First-principles data

Pb5Se2Te3 in C2/m, +1% isotropic strain within the (001) plane by GFN1-xTB (tight binding) => strain energy 3.304 meV/atom, half-trace of the in-plane stress tensor (compression negative) 1.832 GPa
AlGa3P4 in Amm2, +0.75% isotropic strain within the (001) plane by DFT (PBEsol) => strain energy 0.868 meV/atom, half-trace of the in-plane stress tensor (compression negative) 0.997 GPa
SSeTeZn3 in P3m1, -1.5% isotropic strain within the (0001) plane by MACE-MPA-0 (machine-learned potential) => strain energy 3.600 meV/atom, half-trace of the in-plane stress tensor (compression negative) -1.602 GPa
indium(II) selenide, isolated sheet, +2% in-plane biaxial strain by PET-OMat-S (machine-learned potential) => strain energy 5.518 meV/atom, mean normal membrane stress (tension positive) 1.171 N/m
FeCo3 in Cmmm, +2.4% biaxial strain in the (001) plane by MACE-MPA-0 (machine-learned potential) => strain energy 11.50 meV/atom, half-trace of the in-plane stress tensor (compression negative) 6.681 GPa
Al3GaO6 in R-3, +2% biaxial (0001) strain at constant perpendicular cell length by MACE-MPA-0+D3(BJ) (machine-learned potential) => strain energy 13.03 meV/atom, half-trace of the in-plane stress tensor (compression negative) 10.71 GPa
Ga4S2SeTe in P3m1, -2.4% isotropic strain within the (0001) plane by PBE+D3(BJ) => strain energy 10.68 meV/atom, half-trace of the in-plane stress tensor (compression negative) -2.953 GPa
Al8As10GaIn in Cm, +2% isotropic strain within the (100) plane by PET-OMat-S (machine-learned potential) => strain energy 8.126 meV/atom, half-trace of the in-plane stress tensor (compression negative) 2.648 GPa
CHf2N2Ti in Imm2, +2.25% isotropic strain within the (001) plane by SevenNet-0 (machine-learned potential) => strain energy 15.47 meV/atom, half-trace of the in-plane stress tensor (compression negative) 9.569 GPa
KLaSn2O6 in P4/mmm, +2.4% biaxial strain in the (001) plane, other dimensions held by DFT (r2SCAN) => strain energy 16.69 meV/atom, half-trace of the in-plane stress tensor (compression negative) 8.222 GPa
AlBNP in P3m1, -2% isotropic strain within the (0001) plane by PET-OMat-S (machine-learned potential) => strain energy 11.87 meV/atom, half-trace of the in-plane stress tensor (compression negative) -8.395 GPa
GaIn4P5 in Imm2, under uniaxial strain of -3.6% in the [001] direction by MACE-MPA-0 (machine-learned potential) => strain energy 5.648 meV/atom, uniaxial stress (tension positive) -1.971 GPa
Ge2O8PbSi in C2, under uniaxial strain of -0.5% in the [100] direction by DFT (PBE) => strain energy 0.061 meV/atom, uniaxial stress (tension positive) -0.104 GPa
In4SbAs3 in P-43m, +3% biaxial strain in the (001) plane by MACE-MPA-0 (machine-learned potential) => strain energy 8.170 meV/atom, half-trace of the in-plane stress tensor (compression negative) 1.383 GPa
WMoSeTe3 in P3m1, +1.5% shear strain between [11-20] and [1-100] by rev-vdW-DF2 => strain energy 0.937 meV/atom, shearing stress (τ) 0.835 GPa
Mn4Se3Te, isolated sheet, uniaxial strain of +1.5% parallel to the shortest primitive vector, no Poisson relaxation by SevenNet-0 (machine-learned potential) => strain energy 0.880 meV/atom, uniaxial stress (tension positive) 0.568 N/m
I2N2TiZr in Pmm2, under uniaxial strain of -1.6% in the [100] direction by PBE+D3(BJ) => strain energy 2.784 meV/atom, uniaxial stress (tension positive) -2.409 GPa
S4VW, isolated sheet, -3% in-plane biaxial strain by PET-OMat-S (machine-learned potential) => strain energy 25.91 meV/atom, mean normal membrane stress (tension positive) -4.732 N/m
AlN2Sc in R3m, +1.5% biaxial (10-10) strain at constant perpendicular cell length by PET-OMat-S (machine-learned potential) => strain energy 6.619 meV/atom, half-trace of the in-plane stress tensor (compression negative) 5.360 GPa
S7TeW4 in P3m1, under uniaxial strain of +3% in the [11-20] direction by GFN1-xTB (tight binding) => strain energy 9.151 meV/atom, uniaxial stress (tension positive) 5.420 GPa
InGaAl2P4 in P-42m, -3.6% uniaxial strain along [001], other dimensions held by DFT (PBE) => strain energy 10.34 meV/atom, uniaxial stress (tension positive) -4.132 GPa
WMoS4 in P-6m2, -1.5% biaxial strain in the (0001) plane by PBE+D3(BJ) => strain energy 7.721 meV/atom, half-trace of the in-plane stress tensor (compression negative) -4.646 GPa
GaIn3SSe3 in P3m1, applied [1-100]–[0001] shear of +6.75% by PET-OMAD-S+D3(BJ) (machine-learned potential) => strain energy 3.951 meV/atom, shearing stress (τ) 0.222 GPa
Al5W in P6322, under uniaxial strain of +0.8% in the [0001] direction by EAM (force field) => strain energy 0.292 meV/atom, uniaxial stress (tension positive) 0.685 GPa
Mo6W in R-3, -1% isotropic strain within the (0001) plane by MACE-MPA-0 (machine-learned potential) => strain energy 4.123 meV/atom, half-trace of the in-plane stress tensor (compression negative) -4.304 GPa
Li8PbO6 in R-3, +1.6% uniaxial strain along [0001] by WC => strain energy 0.947 meV/atom, uniaxial stress (tension positive) 2.057 GPa
AlInO6Zn3 in R3m, -3% biaxial (0001) strain at constant perpendicular cell length by DFT (PBEsol) (remark: doubtful) => strain energy 26.48 meV/atom
Sc2BiAlO6 in R3, +1% uniaxial strain along [0001] by SevenNet-0 (machine-learned potential) => strain energy 0.556 meV/atom, uniaxial stress (tension positive) 1.463 GPa
MgCd2SeTe2 in P3m1, -2.4% uniaxial strain along [1-100] by DFT (PBEsol) => strain energy 2.430 meV/atom, uniaxial stress (tension positive) -0.943 GPa
ClCs2F in R-3m, +1.2% isotropic strain within the (0001) plane by DFT (PBEsol) => strain energy 0.673 meV/atom, half-trace of the in-plane stress tensor (compression negative) 0.286 GPa
Hf2Zr2TiN5 in I4mm, +2.4% shear strain between [001] and [110] by PET-OMAD-S (machine-learned potential) => strain energy 2.180 meV/atom, shearing stress (τ) 2.577 GPa
CdLi2P2Zn in R3m, under uniaxial strain of -3% in the [1-100] direction by PET-OMat-S (machine-learned potential) => strain energy 5.348 meV/atom, uniaxial stress (tension positive) -3.325 GPa